Simulation summary

According to DFT (r2SCAN), an As dangling bond backed by one As atom, one Ga atom and one In atom near the Al₂O₃ interface with the As-terminated (001) face of In₀.₅Ga₀.₅As (1.4 Å into the In0.5Ga0.5As from interface 2, the lower As-terminated (001) face of In0.5Ga0.5As against Al2O3, total charge +1, reaction: As-H + H in a bond of the channel → bare As + H2) (remark: one path at one site in one model; the bonds that change differ from those named; more than one step, with one saddle converged; the reactants have a lower arrangement; not checked against measurements) has a forward reaction barrier of 1.56 eV.
At the HISS level, regular O site near the interface between amorphous In₂O₃ and amorphous HfO₂ on top of it (3.0 Å into the amorphous HfO2 from interface 2, total charge +1, reaction: O-H → H on another O, sought towards the channel's middle) (remark: one path at one site in one model; not checked against measurements) shows a forward reaction barrier of 0.59 eV, an ETS − EFS of 0.41 eV and an energy of reaction (final minus initial state) of 0.18 eV.
At the HISS level, oxygen vacancy near the Al₂O₃/Al₀.₂₅Ga₀.₇₅N(0001) interface (1.1 Å into the amorphous Al2O3 from interface 2, the N face, (000-1), of Al0.25Ga0.75N against Al2O3, total charge +1, reaction: H in the O vacancy → the vacancy + H on a nearby anion) (remark: one path at one site in one model; not checked against measurements) shows a forward reaction barrier of 2.41 eV.
At the hybrid DFT (HSE06) level, V_O defect in the interface region of Si₄O₅N₂ on Si(001) (4.7 Å into the amorphous Si4O5N2 from interface 1, total charge +1, reaction: among the atoms of Si-H-Si, a step that breaks Si-H and forms N-H) (remark: one path at one site in one model; a more direct path may be much lower; not checked against measurements) shows a forward reaction barrier of 3.00 eV.